Simulation summary

MoW (Ama2) by GGA-PBE → atomic volume 16.2 Å3/atom
SrAg4AsSb (R3m) by PBE+D4 → atomic volume 21.8 Å3/atom